HLE16 gives barium molybdate (BaMoO$_{4}$) (space group P2$_{1}$/m, #11) a mean electronic dielectric constant ε$_{∞}$ of 2.869 and a directionally averaged long-wavelength refractive index of 1.694.
DFT (PBEsol) predicts that Sc$_{4}$AlAs$_{3}$Se$_{3}$ (space group Pmm2, #25) has a mean electronic dielectric constant ε$_{∞}$ of 7.684 and a directionally averaged long-wavelength refractive index of 2.772.
DFT (PBEsol) predicts that Al$_{6}$SbPAs$_{4}$ (space group Cm, #8) has a mean electronic dielectric constant ε$_{∞}$ of 9.880 and a directionally averaged long-wavelength refractive index of 3.143.
DFT (PBEsol) predicts that Mg3Zn2CdSe3Te3 (space group Cm) has a mean electronic dielectric constant ε$_{∞}$ of 6.657 and a directionally averaged long-wavelength refractive index of 2.580.
DFT (PBEsol) gives ScInGaAlO$_{6}$ (space group R3, #146) a mean electronic dielectric constant ε$_{∞}$ of 4.552, a directionally averaged long-wavelength refractive index of 2.134 and a signed birefringence (n$_{ε}$ − n$_{ω}$) of -0.140.
DFT (PBEsol) gives MgAl$_{2}$Se$_{2}$S$_{2}$ (space group C2, #5) a mean electronic dielectric constant ε$_{∞}$ of 5.222 and a directionally averaged long-wavelength refractive index of 2.285.
r2SCAN+D3(BJ)-ATM predicts that Cs2KLi3Se3O12 (space group Imm2) has a mean electronic dielectric constant ε$_{∞}$ of 2.268 and a directionally averaged long-wavelength refractive index of 1.506.
DFT (PBEsol) predicts that ScSbTe$_{3}$ (space group Pnma, #62) (remark: doubtful) has a mean electronic dielectric constant ε$_{∞}$ of 17.79 and a directionally averaged long-wavelength refractive index of 4.218.
N12 gives Na2TiTeO6 (space group R-3) a mean electronic dielectric constant ε$_{∞}$ of 5.048, a directionally averaged long-wavelength refractive index of 2.247 and a signed birefringence (n$_{ε}$ − n$_{ω}$) of 0.017.
DFT (r2SCAN) gives BaLuAuTe$_{3}$ (space group Cmcm, #63) (remark: doubtful) a mean electronic dielectric constant ε$_{∞}$ of 8.712 and a directionally averaged long-wavelength refractive index of 2.952.
DFT (PBEsol) predicts that Mg$_{2}$Cd$_{2}$S$_{2}$TeSe (space group Pm, #6) (remark: doubtful) has a mean electronic dielectric constant ε$_{∞}$ of 5.809 and a directionally averaged long-wavelength refractive index of 2.410.
Experiment gives LiAlSi2O6 (spodumene, C2/c) a refractive index of 1.66 (at 589 nm). DFT (PBEsol) gives LiAlSi2O6 (space group C222) a mean electronic dielectric constant ε$_{∞}$ of 2.399 and a directionally averaged long-wavelength refractive index of 1.549.